First-principles data

HSE06 hybrid DFT gives RbAgNpS3 in Cmcm a calculated least direct gap of 2.02 eV. r2SCAN meta-GGA predicts that Sr3InAlSn2 in Imm2 has a states at Fermi level with spin-orbit coupling of 0.28 per eV per atom. r2SCAN meta-GGA predicts that Ca3Cd4ZnO8 in C2/m has a calculated band gap of 1.6 eV. r2SCAN+U gives ZnCr2SnO6 in R3 an electron density of states mass of 2.8 m_e, an effective density of conduction states at 300 K of 1.2e+20 per cm³, a distance to the next conduction band of its spin of 0.11 eV, a distance to the conduction bottom of the other spin of 0.13 eV, a hole mass of 4.3 m_e and a hole density of states mass of 6.9 m_e. r2SCAN meta-GGA predicts that Ti3FeCu2Al3 in P-62m has a permittivity at 633 nm (ε1) of -3.1 and a permittivity at 633 nm (ε2) of 25. r2SCAN+rVV10 gives K3MnPu2Se6 in C2/m a field gradient Vzz (Mn) of 0.69 ×10²¹ V/m², a field gradient's asymmetry (Mn) of 0.27, a quadrupole coupling size (Mn) of 5.48 MHz and a highest NQR line (Mn) of 1.62 MHz. r2SCAN+rVV10 gives PbAc2S4 in I-42d a mean Bader charge (Pb) of 1.08 e, a mean Bader charge (Ac) of 2.06 e and a mean Bader charge (S) of -1.30 e. r2SCAN meta-GGA gives ScRh2B3 in Cmcm an absorption of a small sphere in water (400 to 700 nm) of 13 μm²/μm³ and an absorption of a small sphere in water (700 to 1350 nm) of 4.9 μm²/μm³. r2SCAN meta-GGA gives Mg3Zn2Ga in P4/mmm a mean Bader basin volume (Mg) of 6.5 Å³, a mean Bader basin volume (Zn) of 28.5 Å³ and a mean Bader basin volume (Ga) of 30.4 Å³. r2SCAN meta-GGA gives Ba3LaCd4 in P4/mmm an electrons per atom (filled shells, Cd 4d) of 10 and a band centre from the Fermi level (filled shells, Cd 4d) of -8.93 eV. r2SCAN+rVV10 gives Ba2MnS4 in I4/mmm (remark: metallic, and in good metals electrons carry most of the heat) a bulk over shear modulus of 2.22, a longitudinal sound speed of 4.47 km/s, a transverse sound speed of 2.37 km/s, a mean sound speed of 2.65 km/s, a Debye temperature of 272 K and a minimum lattice thermal conductivity of 0.61 W/(m K). r2SCAN+rVV10 shifted to the HSE06 gap gives AgHBr3 in P-1 a refractive index at long wavelengths of 2.11, an electronic permittivity of 4.46, a refractive index at 589 nm of 2.30, a birefringence at long wavelengths of 0.627, a birefringence at 589 nm of 0.953 and an onset of direct absorption at 1 per μm of 2.36 eV.